Simulation summary

interstitial oxygen near the interface between amorphous HfO<sub>2</sub> and the underlying amorphous InGa<sub>3</sub>Zn<sub>2</sub>O<sub>8</sub> (3.4 Å from interface 2 in a-HfO<sub>2</sub>, coordinated by 2 Hf and 1 O in the +2 charge state and by 3 Hf in the -2 charge state) was studied in hybrid DFT (HSE06) (remark: one site in one model; a metastable level; the defect moves or rebonds away from this site; its depth differs with its charge; this method missed its lab check), where its transition level below conduction band of amorphous InGa3Zn2O8 (-1/-2) equals 1.62 eV, its transition level above valence band of amorphous HfO2 (-1/-2) equals 1.15 eV and its transition level below conduction band of amorphous HfO2 (-1/-2) equals 4.40 eV.